Simulation summary

Task: estimate the DFT-r2SCAN result for a Zn atom (bonded to 4 O; 3.30 Å from the defect) at an O vacancy (charge +2; the missing O was bonded to 1 Ga and 2 Zn; nearest metals Ga at 1.8 Å, Zn at 2.6 Å, Zn at 3.0 Å, Zn at 3.3 Å and Zn at 3.5 Å) in a-InGaZnO (In:Ga:Zn = 1:3:6) (remark: such values missed their lab check; a learned potential made the glass; includes a lasting rearrangement of the glass).
Answer: nuclear quadrupole coupling constant C_Q of ⁶⁷Zn 18.9 MHz and quadrupole asymmetry parameter η 0.13